| Compound | Symmetry | System | Functional | Remark | Result |
|---|---|---|---|---|---|
| anatase (TiO2) | - | Al substitutional on Ti complexed with a N substitutional on O, charge +1, spin 1/2, about Cs symmetry, nucleus: Ti with 6 O at 1.82 to 2.16 Å, 3.13 Å from the atom with the most spin | HSE | - | A_iso(⁴⁷Ti) 1.14 MHz; A_dip(⁴⁷Ti) (A∥ = A_iso + 2A_dip) 0.11 MHz; nuclear quadrupole coupling constant C_Q of ⁴⁷Ti 29.2 MHz; asymmetry parameter η 0.30; atomic spin population (Voronoi partitioning) 0.001 electrons; local p-channel spin population (PAW-sphere projection) -0.001 electrons |
| tetragonal SrTiO3 | I4/mcm, tetragonal | Ag substitutional on Ti, charge -1, spin 1, about C1 symmetry, nucleus: Ti with 6 O at 1.88 to 2.05 Å, 3.93 Å from the atom with the most spin, mean of 2 alike | r2SCAN on HSE06 geometries | hardly checked against measurements for such a metal; some of the distortion may be the host's own; in a test radical the isotropic part was over 25% off the all-electron value | A_iso(⁴⁷Ti) -5.41 MHz; A_dip(⁴⁷Ti) (A∥ = A_iso + 2A_dip) -1.14 MHz |